Calculated properties

Sr₂(SeO₄)F₂ (#15), T/K = 600 by r²SCAN → median free path (heat carriers) 3.0 nm, median speed (heat carriers) 2.2 km/s, median lifetime (heat carriers) 1.3 ps